{"formula": "a-SiO2 slab with 4.1 surface OH per nm²", "case": "dimethylbis(methylcyclopentadienyl)hafnium adsorbed, 1.45 nm² cell", "xc": "transition-state theory on rev-vdW-DF2//r²SCAN+rVV10", "remark": "not checked against measurements; one patch of a glass that a learned potential made; the slab has a lower form", "Arrhenius Ea for molecular desorption at 250 °C [eV]": 0.83, "log10 k_des (k_des in s⁻¹) for desorption of the intact molecule at 150 °C": 7.5, "log10 k_des (k_des in s⁻¹) for desorption of the intact molecule at 250 °C": 9.4, "log10 k_des (k_des in s⁻¹) for desorption of the intact molecule at 350 °C": 10.6, "log10 k_des (k_des in s⁻¹) for desorption of the intact molecule at 450 °C": 11.5}
{"formula": "amorphous Si3N4 with 4.3 NH2 and 4.3 NH per nm²", "case": "bis(tert-butylimido)bis(dimethylamido)molybdenum adsorbed on a full inhibitor layer of butanal (bound by butanal → C4H8O*; 0.9 per nm²), 1.16 nm² cell", "xc": "transition-state theory on ωB97M-V//r²SCAN+rVV10", "remark": "not checked against measurements; crowded by its periodic images; one patch of a glass that a learned potential made; the slab has a lower form; with estimated vibrations", "Arrhenius Ea for molecular desorption at 250 °C [eV]": 1.29, "log10 k_des (k_des in s⁻¹) for desorption of the intact molecule at 150 °C": 4.4, "log10 k_des (k_des in s⁻¹) for desorption of the intact molecule at 250 °C": 7.3, "log10 k_des (k_des in s⁻¹) for desorption of the intact molecule at 350 °C": 9.3}
{"formula": "clean W(110)", "case": "MoOCl4 adsorbed on a full inhibitor layer of ethanol (bound by EtOH → C2H5O* + ½ H2; 6.7 per nm²), 1.48 nm² cell", "xc": "transition-state theory on r²SCAN+rVV10", "remark": "not checked against measurements; each molecule is taken to wait as the bound ion; the adsorbed precursor is ionized, so this holds only at about one per cell; with estimated vibrations", "Arrhenius Ea for molecular desorption at 400 °C [eV]": 2.25, "log10(ν_des / s⁻¹) for desorption of the intact molecule at 400 °C": 16.6, "log10 k_des (k_des in s⁻¹) for desorption of the intact molecule at 250 °C": -5.2, "log10 k_des (k_des in s⁻¹) for desorption of the intact molecule at 400 °C": -0.3, "log10 k_des (k_des in s⁻¹) for desorption of the intact molecule at 550 °C": 2.8}
{"formula": "bare Ru(0001)", "case": "bis(ethylcyclopentadienyl)ruthenium adsorbed on a full inhibitor layer of 1,2,4-triazole (bound by triazole → C2H3N3*; 3.8 per nm²), less one molecule per cell,, 1.57 nm² cell", "xc": "transition-state theory on r²SCAN+rVV10", "remark": "not checked against measurements; with estimated vibrations", "Arrhenius Ea for molecular desorption at 250 °C [eV]": 0.96, "log10(ν_des / s⁻¹) for desorption of the intact molecule at 250 °C": 18.2, "log10 k_des (k_des in s⁻¹) for desorption of the intact molecule at 150 °C": 6.8, "log10 k_des (k_des in s⁻¹) for desorption of the intact molecule at 250 °C": 9.0, "log10 k_des (k_des in s⁻¹) for desorption of the intact molecule at 350 °C": 10.5}
{"formula": "a-HfO2 slab with 6.7 surface OH per nm²", "case": "FC6H4NH2 adsorbed, 1.19 nm² cell", "xc": "transition-state theory on ωB97M-V//r²SCAN+rVV10", "remark": "not checked against measurements; one patch of a glass that a learned potential made", "Arrhenius Ea for molecular desorption at 250 °C [eV]": 1.39, "log10 k_des (k_des in s⁻¹) for desorption of the intact molecule at 150 °C": 1.9, "log10 k_des (k_des in s⁻¹) for desorption of the intact molecule at 250 °C": 5.0, "log10 k_des (k_des in s⁻¹) for desorption of the intact molecule at 350 °C": 7.2, "log10 k_des (k_des in s⁻¹) for desorption of the intact molecule at 450 °C": 8.7}
{"formula": "a-Al2O3 slab with 7.2 surface OH per nm²", "case": "bis(dimethylamino)dimethylsilane adsorbed, 1.11 nm² cell", "xc": "transition-state theory on ωB97M-V//r²SCAN+rVV10", "remark": "not checked against measurements; one patch of a glass that a learned potential made; the slab has a lower form", "Arrhenius Ea for molecular desorption at 250 °C [eV]": 1.38, "log10 k_des (k_des in s⁻¹) for desorption of the intact molecule at 150 °C": 4.6, "log10 k_des (k_des in s⁻¹) for desorption of the intact molecule at 250 °C": 7.8, "log10 k_des (k_des in s⁻¹) for desorption of the intact molecule at 350 °C": 9.9, "log10 k_des (k_des in s⁻¹) for desorption of the intact molecule at 450 °C": 11.4}